Computed values

DFT-PBEsol predicts that Ba2SSe [R-3m, #166] has a volume per atom of 33.5 Å³ per atom.
DFT-HSE06 gives Sn3GeC2Pb2 [R3m, #160] (remark: doubtful: the cell and its end members may not have kept one structure) a Sn3Ge3Pb2–Sn3C3Pb2 mixing energy (R3m endmembers as reference) of 139.1 meV atom⁻¹.